First-principles data

amorphous InGaZnO4 quenched at 3 K/ps, O atom (neighbours Ga at 1.87 Å (which has 4 O), Zn at 1.99 Å (5 O), In at 2.22 Å (6 O), In at 2.29 Å (6 O)), pristine, quenched model 8, 1 eV broadening, energies calibrated against the measured ZnO peak by r2SCAN with a full core hole (remark: such values missed their lab check; a learned potential made the glass) -> O K-edge absorption onset at a cross section of 0.25 Mb 532.57 eV, spectral centroid E_c of the oxygen K-edge absorption in the range 528 to 548 eV 538.65 eV, photon energy of the 1st of 4 absorption maxima at the oxygen K edge 534.5 eV, hν at the 2nd of 4 O K-edge absorption maxima 537.2 eV, energy position of peak 3 of 4 in the O K-edge absorption spectrum 540.4 eV, O K-edge XAS peak position (4th of 4 peaks) 547.0 eV